Simulation summary

PET-OMat-S (machine-learned potential) run on Sb₂RuFeO₆ [Pmm2] (remark: doubtful: it relaxed to a cell whose proportions differ from the given one's by over 8%) finished: lowest optical phonon at the zone centre (negative if imaginary) = -144.3 cm⁻¹
PET-OMat-S+D3(BJ) (machine-learned potential) run on LuCuAsI [P3m1] finished: lowest optical phonon at the zone centre (negative if imaginary) = 23.83 cm⁻¹
PBEsol+D3(BJ) run on 2H β-GaSe, +1.6% isotropic strain within the (0001) plane finished: lowest optical phonon at the zone centre (negative if imaginary) = 25.78 cm⁻¹
GGA-PBEsol run on Sn₂N₂S [P6₃/mmc] finished: lowest optical phonon at the zone centre (negative if imaginary) = -36.92 cm⁻¹
GGA-PBE run on RbCuTe [P4/nmm], +1% biaxial (001) strain at constant perpendicular cell length finished: lowest optical phonon at the zone centre (negative if imaginary) = -28.74 cm⁻¹
GGA-PBEsol run on MnCo₂Ge [Fm3̄m] finished: lowest optical phonon at the zone centre (negative if imaginary) = 224.1 cm⁻¹
rigid-ion Morse (force field) run on ordered Ge₀.₅Si₀.₅O₂ [Cmmm], -1.5% isotropic strain within the (001) plane finished: lowest optical phonon at the zone centre (negative if imaginary) = 168.8 cm⁻¹
PET-MAD-S 1.6 (machine-learned potential) run on TaNb₂Ru₉ [P4/mmm] finished: lowest optical phonon at the zone centre (negative if imaginary) = 82.03 cm⁻¹
SevenNet-l3i5 (machine-learned potential) run on ordered Cd₀.₂₅Zn₀.₇₅O [Amm2] finished: lowest optical phonon at the zone centre (negative if imaginary) = 39.17 cm⁻¹
GGA-PBEsol run on BaAl2HfO6 [P4/mmm], at 10 GPa finished: lowest optical phonon at the zone centre (negative if imaginary) = -210.2 cm⁻¹
GGA-PBE run on wurtzite ZnTe [P63mc], -1% uniaxial strain along [0001] finished: lowest optical phonon at the zone centre (negative if imaginary) = 43.73 cm⁻¹
SevenNet-0+D3(BJ) (machine-learned potential) run on ordered Ta₀.₅Nb₀.₅Sb [Pc] finished: lowest optical phonon at the zone centre (negative if imaginary) = 27.34 cm⁻¹
GGA-PBE run on CoPd₂Si₆ [I4/mmm] finished: lowest optical phonon at the zone centre (negative if imaginary) = 80.11 cm⁻¹
GFN1-xTB (tight binding) run on Si₂CGe [P3m1], -3.6% uniaxial strain parallel to [0001] finished: lowest optical phonon at the zone centre (negative if imaginary) = 88.17 cm⁻¹
GGA-PBEsol run on NbP [P6̄m2], +0.5% isotropic strain within the (0001) plane finished: lowest optical phonon at the zone centre (negative if imaginary) = 342.2 cm⁻¹
GGA-PBE run on CuAu-ordered GaP₀.₅As₀.₅, -2% isotropic strain within the (001) plane finished: lowest optical phonon at the zone centre (negative if imaginary) = 83.06 cm⁻¹
GFN1-xTB (tight binding) run on omega-phase Ti finished: lowest optical phonon at the zone centre (negative if imaginary) = -48.73 cm⁻¹
PW91 run on MgSnN₂ [R3m] finished: lowest optical phonon at the zone centre (negative if imaginary) = 125.2 cm⁻¹
PET-OMat-S (machine-learned potential) run on NiAu4 [Im-3m] finished: lowest optical phonon at the zone centre (negative if imaginary) = 29.04 cm⁻¹
PET-OMat-S (machine-learned potential) run on PdP₂ [C2/c], +0.5% isotropic strain within the (001) plane finished: lowest optical phonon at the zone centre (negative if imaginary) = 125.4 cm⁻¹
GGA-PBEsol run on Al₄PAsSb₂ [P3m1] finished: lowest optical phonon at the zone centre (negative if imaginary) = 38.98 cm⁻¹
SevenNet-0 (machine-learned potential) run on Sn15C [Amm2] finished: lowest optical phonon at the zone centre (negative if imaginary) = 11.45 cm⁻¹
GGA-PBEsol run on Bi₂O₂S [I4/mmm] finished: lowest optical phonon at the zone centre (negative if imaginary) = 57.35 cm⁻¹
CHGNet 0.3.0 (machine-learned potential) run on GaBAs2 [R3m], +2% biaxial strain in the (10-10) plane finished: lowest optical phonon at the zone centre (negative if imaginary) = 10.72 cm⁻¹